We ran HSE06 hybrid DFT on near-interface N_O plus H in an a-HfO2/a-InGaZn4O7 stack (2.7 Å deep in a-InGaZn4O7, measured from interface 1) (remark: one site in one model; a metastable level; the glass itself may hold the carrier; the passivant doesn't stay bonded at the defect; this method missed its lab check) and found that its +1/0 CTL referenced to the VBM of amorphous InGaZn4O7 is 0.89 eV.